Simulation summary

alpha-Al2O3 [R-3c], vacancy of Al next to interstitial H, in its lowest form at each charge
functional: HSE06
remark: the supercell may bias an open shell's anisotropy; not checked against measurements
lowest eigenvalue of the elastic dipole tensor in charge state -1, with the Fermi level at the VBM (positive for lattice expansion): 3.5 eV
intermediate principal component of the defect elastic dipole in charge state -1, Fermi energy at the valence-band maximum, positive for a defect that expands the host: 6.5 eV
highest elastic dipole principal value for the defect with charge -1, Fermi level at the top of the valence band (expansion positive): 8.7 eV

MnP-type nickel monosilicide, Rh dopant on a Ni site (Rh(Ni))
functional: r²SCAN
remark: not checked against measurements
minimum principal component of the elastic dipole tensor (positive = expansive): 4.2 eV
intermediate eigenvalue of the elastic dipole tensor (positive for lattice expansion): 5.3 eV
largest principal value of the elastic dipole tensor (positive for lattice expansion): 6.5 eV

4H-SiC [P63mc], B on C's site next to B on C's site, in its lowest form at each charge
functional: DD-r²SCAN
remark: not checked against measurements
lowest principal elastic dipole moment at charge 0 (positive sign: defect expands the lattice): -6.2 eV
intermediate eigenvalue of the elastic dipole tensor in charge state 0 (positive for lattice expansion): 21.7 eV
largest eigenvalue of the defect force-dipole tensor at charge 0 (positive when the defect expands the lattice): 23.0 eV

ferroelectric orthorhombic hafnia, Fe interstitial defect (Fe(i)), in the lowest form on its migration path
functional: HSE06
remark: a rival form or path lies close; the supercell may bias an open shell's anisotropy; not checked against measurements
lowest eigenvalue of the elastic dipole tensor in charge state +3, with the Fermi level at the VBM (positive for lattice expansion): 12.2 eV
intermediate principal component of the defect elastic dipole in charge state +3, Fermi energy at the valence-band maximum, positive for a defect that expands the host: 17.0 eV
highest elastic dipole principal value for the defect with charge +3, Fermi level at the top of the valence band (expansion positive): 38.6 eV

diamond cubic Si [Fd-3m], C on Si's site next to interstitial C, in its lowest form at each charge
functional: r²SCAN
lowest eigenvalue of the elastic dipole tensor in charge state -1, with the Fermi level at the VBM (positive for lattice expansion): -11.6 eV
intermediate principal component of the defect elastic dipole in charge state -1, Fermi energy at the valence-band maximum, positive for a defect that expands the host: -11.4 eV
highest elastic dipole principal value for the defect with charge -1, Fermi level at the top of the valence band (expansion positive): 6.6 eV

low quartz (silica), complex formed by a F dopant on an O site and a F dopant on an O site (F(O)–F(O)), in its lowest form at each charge
functional: DD-r²SCAN
remark: the pair may not be bound; not checked against measurements
lowest eigenvalue of the elastic dipole tensor in charge state +2, with the Fermi level at the VBM (positive for lattice expansion): -8.0 eV
intermediate principal component of the defect elastic dipole in charge state +2, Fermi energy at the valence-band maximum, positive for a defect that expands the host: -3.4 eV
highest elastic dipole principal value for the defect with charge +2, Fermi level at the top of the valence band (expansion positive): 2.1 eV

wurtzite gallium nitride [P6_3mc], complex formed by an Al dopant on a Ga site and a H interstitial defect (Al(Ga)–H(i)), in its lowest form at each charge
functional: DD-r²SCAN
remark: not checked against measurements
lowest eigenvalue of the elastic dipole tensor in charge state +1, with the Fermi level at the VBM (positive for lattice expansion): 5.8 eV
intermediate principal component of the defect elastic dipole in charge state +1, Fermi energy at the valence-band maximum, positive for a defect that expands the host: 5.9 eV
highest elastic dipole principal value for the defect with charge +1, Fermi level at the top of the valence band (expansion positive): 7.4 eV

beta-Si3N4 [P63/m], B on Si's site next to C on N's site, in its lowest form at each charge
functional: DD-r²SCAN
remark: the supercell may bias an open shell's anisotropy; not checked against measurements
lowest eigenvalue of the elastic dipole tensor in charge state -1, with the Fermi level at the VBM (positive for lattice expansion): -9.5 eV
intermediate principal component of the defect elastic dipole in charge state -1, Fermi energy at the valence-band maximum, positive for a defect that expands the host: -3.0 eV
highest elastic dipole principal value for the defect with charge -1, Fermi level at the top of the valence band (expansion positive): -1.9 eV

monoclinic ZrO2 [P21/c], Se on O's site, in its lowest form at each charge
functional: DD-r²SCAN
remark: the supercell may bias an open shell's anisotropy; not checked against measurements
lowest eigenvalue of the elastic dipole tensor in charge state -1, with the Fermi level at the VBM (positive for lattice expansion): 2.3 eV
intermediate principal component of the defect elastic dipole in charge state -1, Fermi energy at the valence-band maximum, positive for a defect that expands the host: 14.1 eV
highest elastic dipole principal value for the defect with charge -1, Fermi level at the top of the valence band (expansion positive): 27.3 eV

L12 scandium trialuminide, Ge dopant on a Sc site (Ge(Sc))
functional: r²SCAN
remark: not checked against measurements
minimum principal component of the elastic dipole tensor (positive = expansive): 0.9 eV
intermediate eigenvalue of the elastic dipole tensor (positive for lattice expansion): 0.9 eV
largest principal value of the elastic dipole tensor (positive for lattice expansion): 1.0 eV

wurtzite AlN [P63mc], interstitial Ni, in the lowest form on its migration path
functional: r²SCAN
remark: the supercell may bias an open shell's anisotropy; not checked against measurements
lowest eigenvalue of the elastic dipole tensor in charge state +2, with the Fermi level at the VBM (positive for lattice expansion): 6.4 eV
intermediate principal component of the defect elastic dipole in charge state +2, Fermi energy at the valence-band maximum, positive for a defect that expands the host: 6.4 eV
highest elastic dipole principal value for the defect with charge +2, Fermi level at the top of the valence band (expansion positive): 18.5 eV

IGZO [P2/m], W dopant on a Ga site (W(Ga)), with its cations ordered, in its lowest form at each charge
functional: r²SCAN
remark: the supercell may bias an open shell's anisotropy; not checked against measurements
lowest eigenvalue of the elastic dipole tensor in charge state +1, with the Fermi level at the VBM (positive for lattice expansion): 6.9 eV
intermediate principal component of the defect elastic dipole in charge state +1, Fermi energy at the valence-band maximum, positive for a defect that expands the host: 7.2 eV
highest elastic dipole principal value for the defect with charge +1, Fermi level at the top of the valence band (expansion positive): 13.7 eV

beta-gallium(III) oxide [C2/m], complex formed by a B dopant on a Ga site and a missing Ga atom (B(Ga)–v(Ga)), in the lowest form on its migration path
functional: HSE06
remark: a rival form or path lies close; not checked against measurements
lowest eigenvalue of the elastic dipole tensor in charge state -3, with the Fermi level at the VBM (positive for lattice expansion): -6.5 eV
intermediate principal component of the defect elastic dipole in charge state -3, Fermi energy at the valence-band maximum, positive for a defect that expands the host: 1.1 eV
highest elastic dipole principal value for the defect with charge -3, Fermi level at the top of the valence band (expansion positive): 12.0 eV

zincblende aluminum arsenide, H interstitial defect (H(i)), in its lowest form at each charge
functional: r²SCAN
remark: not checked against measurements
lowest eigenvalue of the elastic dipole tensor in charge state -1, with the Fermi level at the VBM (positive for lattice expansion): -2.2 eV
intermediate principal component of the defect elastic dipole in charge state -1, Fermi energy at the valence-band maximum, positive for a defect that expands the host: 1.0 eV
highest elastic dipole principal value for the defect with charge -1, Fermi level at the top of the valence band (expansion positive): 2.0 eV

HZO [Pc], oxygen–zirconium divacancy (v(O)–v(Zr)), an ordered alloy, in its lowest form at each charge
functional: r²SCAN
remark: not checked against measurements
lowest eigenvalue of the elastic dipole tensor in charge state -2, with the Fermi level at the VBM (positive for lattice expansion): 0.4 eV
intermediate principal component of the defect elastic dipole in charge state -2, Fermi energy at the valence-band maximum, positive for a defect that expands the host: 6.7 eV
highest elastic dipole principal value for the defect with charge -2, Fermi level at the top of the valence band (expansion positive): 14.6 eV

cubic indium(III) oxide, O self-interstitial (O(i)), in its lowest form at each charge
functional: DD-r²SCAN
remark: not checked against measurements
lowest eigenvalue of the elastic dipole tensor in charge state +2, with the Fermi level at the VBM (positive for lattice expansion): 7.1 eV
intermediate principal component of the defect elastic dipole in charge state +2, Fermi energy at the valence-band maximum, positive for a defect that expands the host: 12.7 eV
highest elastic dipole principal value for the defect with charge +2, Fermi level at the top of the valence band (expansion positive): 17.8 eV

cubic yttria, Al dopant on an Y site (Al(Y)), in its lowest form at each charge
functional: DD-r²SCAN
remark: not checked against measurements
lowest principal elastic dipole moment at charge 0 (positive sign: defect expands the lattice): -14.6 eV
intermediate eigenvalue of the elastic dipole tensor in charge state 0 (positive for lattice expansion): -14.5 eV
largest eigenvalue of the defect force-dipole tensor at charge 0 (positive when the defect expands the lattice): -9.8 eV

hexagonal lanthana, Ge dopant on a La site (Ge(La)), in its lowest form at each charge
functional: DD-r²SCAN
remark: not checked against measurements
lowest eigenvalue of the elastic dipole tensor in charge state -1, with the Fermi level at the VBM (positive for lattice expansion): 1.4 eV
intermediate principal component of the defect elastic dipole in charge state -1, Fermi energy at the valence-band maximum, positive for a defect that expands the host: 2.3 eV
highest elastic dipole principal value for the defect with charge -1, Fermi level at the top of the valence band (expansion positive): 5.6 eV